DFT results

[DFT-r2SCAN] AcYS₃ (Pnma): volumetric mass density = 5.43 g/cm^3, energy above the convex hull of competing phases = 16 meV per atom, cohesive energy = 5.78 eV/atom
[r2SCAN+rVV10] CuOHCl (P2₁/c): volumetric mass density = 3.85 g/cm^3, energy above the convex hull of competing phases = -8 meV per atom, cohesive energy = 3.58 eV/atom [experiment: CuOHCl (hexagonal): density = 3.78 g/cm³]
[DFT-r2SCAN] Os₂Sc (Fd3̄m): volumetric mass density = 14.22 g/cm^3, energy above the convex hull of competing phases = 74 meV per atom, cohesive energy = 7.10 eV/atom, electronic density of states at the Fermi level N(EF) = 0.99 per eV per atom
[DFT-r2SCAN] Co₂Rb₅S₅ (P2₁/m): volumetric mass density = 3.05 g/cm^3, energy above the convex hull of competing phases = 87 meV per atom, cohesive energy = 3.29 eV/atom